SrGeN2 (P21/c), (001) surface, 13.1 Å film | HSE06 hybrid DFT | electron affinity: 1.29 eV
ZrPt₂Se₄Te₂ (Cm), two-dimensional structure, 1L | r2SCAN+D3(BJ) (remark: doubtful) | electron affinity: 4.78 eV
Rb₂ZrCl₄Br₂(1 0 1) surface (I4/m), 6.0 Å thick | DFT-LDA | electron affinity: 3.72 eV
CaAl₂Te₄(1 0 0) surface (I422), 16.0 Å thick | HSE06 hybrid DFT | electron affinity: 3.74 eV
AgBiF₄(1 0 1) surface (P4/mmm), 13.0 Å thick | vdW-DF3-opt2 | electron affinity: 4.50 eV
LuVO₄(0 0 1) surface (P2/c), 7.6 Å thick | r2SCAN-L | electron affinity: 4.80 eV
MgZn3O4 (I4/mmm), (100) surface, 10.6 Å film | HSE06 hybrid DFT | electron affinity: 2.88 eV
ZrTiO4 (I41md), (110) surface, 9.4 Å film | HSE06 hybrid DFT | electron affinity: 3.78 eV
WMo₂S₆ (Cm), two-dimensional structure, 1L | HSE12+SOC | electron affinity: 4.19 eV
Hg2Zn3S5 (Imm2), (100) surface, 7.8 Å film | DFT (PBEsol) | electron affinity: 4.36 eV
Rb₂PdCl₃I(1 1 0) surface (Amm2), 8.2 Å thick | r2SCAN+rVV10 | electron affinity: 3.90 eV
LiAuH₂(11-20) surface (R-3m), 14.1 Å thick | mTASK | electron affinity: 2.79 eV